First-principles data

Compound & Case & Theory & Average DOS within approximately ±0.4 eV of the Fermi level [states/eV per atom] \\
\hline
A15 PtMo$_{3}$ & $\mathrm{Bi_{Pt}}$ center, 1 in 8 & optB88-vdW & 0.967 \\